We ran r²SCAN on Fe2Pt3 (space group Fdd2) and found that its resistivity × MFP, worst axis is 16.1 ×10⁻¹⁶ Ω m² and its spin polarization P of the electric current is 71 %.

We ran r²SCAN on tetragonal Yb7Ni4Sn13 (space group P4/m, tetragonal) and found that its resistivity × MFP, worst axis is 42.5 ×10⁻¹⁶ Ω m².

We ran r²SCAN on C14 WBe2 (space group P63/mmc) and found that its resistivity × MFP, worst axis is 21.8 ×10⁻¹⁶ Ω m².

When tetragonal Zr4NiGe (space group P4/mcc, tetragonal) is calculated with r²SCAN, the resistivity × MFP, worst axis is 25.6 ×10⁻¹⁶ Ω m² and the spin polarization P of the electric current is 5 %.

We ran r²SCAN on orthorhombic V12Si3As (space group Pmmm, orthorhombic) and found that its resistivity × MFP, worst axis is 12.6 ×10⁻¹⁶ Ω m² and its spin polarization P of the electric current is -15 %.

When rhombohedral ScAu4Al3 (space group R-3m, rhombohedral) is calculated with r²SCAN, the resistivity × MFP, worst axis is 12.5 ×10⁻¹⁶ Ω m².

When orthorhombic Hf3NbC4 (space group Cmmm, orthorhombic) is calculated with r²SCAN, the resistivity × MFP, worst axis is 14.9 ×10⁻¹⁶ Ω m².

We ran r²SCAN on orthorhombic Mg5Au6Zn (space group Immm, orthorhombic) and found that its resistivity × MFP, worst axis is 11.7 ×10⁻¹⁶ Ω m².

When tetragonal Mg3Sb (space group I4/mmm, tetragonal) is calculated with r²SCAN, the resistivity × MFP, worst axis is 17.0 ×10⁻¹⁶ Ω m².

We ran r²SCAN on orthorhombic Pd2AuIn (space group Pmma, orthorhombic) and found that its resistivity × MFP, worst axis is 20.3 ×10⁻¹⁶ Ω m².

When rhombohedral Co2Ni4Cu (space group R-3m, rhombohedral) is calculated with r²SCAN, the resistivity × MFP, worst axis is 12.9 ×10⁻¹⁶ Ω m² and the spin polarization P of the electric current is 41 %.

When rhombohedral La3Ag2In7 (space group R-3m, rhombohedral) is calculated with r²SCAN, the resistivity × MFP, worst axis is 32.5 ×10⁻¹⁶ Ω m².